Computed values

1. ZrRhZnIn in No. 216, neutral Zn antisite on the In site (Zn_{In}), 32 atoms per supercell: r2SCAN meta-GGA mean outward shift of the defect site's first shell of neighbours -0.115 Å, largest shift of a host atom 0.179 Å
2. SrMgAu₅ in No. 119, (100) surface, slab thickness = 14.3 Å: HSE06 hybrid DFT calculated band gap 0.00 eV
3. chalcopyrite CuInTe₂, Rh at the Cu position (Rh_{Cu}), 1 of 8 replaced: HSE06 hybrid DFT calculated gap between filled and empty levels 0.000 eV
4. MgCdHgS₃ in No. 44, (010) surface, slab thickness = 10.3 Å: HSE06 hybrid DFT calculated smallest direct gap 2.365 eV